First-principles data

[HSE06] NaIrSe2 in P-3m1: calculated minimum vertical gap between the valence and conduction bands = 1.96 eV, calculated band gap with SOC = 1.79 eV
[r²SCAN+rVV10] AgCd2InSe2S2 in Cm: calculated Eg = 0.43 eV